First-principles data

Calculations on polar orthorhombic (Pca21) Hf0.5Zr0.5O2 with Ga on 6.25% of the cation sites and compensating vacancies on 1.56% of the O sites ((001) film at -2% biaxial strain, one quasi-random Hf15Zr15Ga2O63 cell, uniform polarization reversal through the tetragonal structure) with HSE06 on r2SCAN+rVV10 geometries yield a calculated electronic band gap (at the transition state) of 5.2 eV.